Simulation summary

| Crystal | Space group | Case | Theory | Result |
|---|---|---|---|---|
| monoclinic SnZnCu2SeTe3 | Cm | biaxially strained by +2% in the (001) plane | r2SCAN | a 8.659 Å; unit-cell edge length b 8.700 Å; c 7.285 Å; theoretical density 5.805 g cm⁻³; mean nearest-neighbour distance 2.528 Å; d_min(Se–first shell) 2.441 Å |
| rhombohedral ordered In0.2Al0.8P0.8Sb0.2 | R3m | +1.5% [11-20] uniaxial strain | r2SCAN | a 4.029 Å; c 49.30 Å; theoretical density 3.334 g cm⁻³; mean nearest-neighbour distance 2.403 Å; d_min(P–first shell) 2.356 Å; largest P–ligand distance in the first coordination shell 2.519 Å |
| tetragonal AgMgRbTe2 | I-4m2 | +1% [001] uniaxial strain | r2SCAN | a 4.542 Å; c 15.75 Å; theoretical density 4.832 g cm⁻³; mean nearest-neighbour distance 3.067 Å; d_min(Te–first shell) 2.861 Å; largest Te–ligand distance in the first coordination shell 2.861 Å |
| tetragonal SnSi2Ge3 | I-4m2 | -2% [001] uniaxial strain | r2SCAN | a 4.071 Å; c 16.90 Å; theoretical density 4.657 g cm⁻³; mean nearest-neighbour distance 2.448 Å; d_min(Ge–first shell) 2.418 Å; largest Ge–ligand distance in the first coordination shell 2.585 Å |